First-principles data

compound  space group  case  functional  bulk modulus [GPa]
TlAsO₃  P-31c  -  r²SCAN+rVV10  43
CsNb3S6  P-62m  -  r²SCAN+rVV10  43
Zr₂Ti₇O₉  P-62m  -  PBE  209
Mg3Ti4V2N9  I41/a  -  r2SCAN  228
cubic CsSrCl₃  -  no spin  r2SCAN  23
Os₃IrAlSi₃  R3  no spin  r²SCAN+rVV10  234
Sc₃MgRu₂  P4/mmm  -  r2SCAN  85
Sc₃Be₄Ge₂  P-3m1  -  r2SCAN  97